First-principles data

Crystal; Symmetry; Theory; E_vac − E_VBM (DD-RSH-CAM) [eV]; Electron affinity (EA) from the DD-RSH-CAM hybrid functional [eV]
delafossite InAgO2(01-12) surface; -; DD-RSH-CAM, as a correction to r2SCAN+rVV10; 6.82; 4.39
Tl2SiS3(010) surface; P-1, #2; DD-RSH-CAM, as a correction to r2SCAN+rVV10; 5.40; 2.54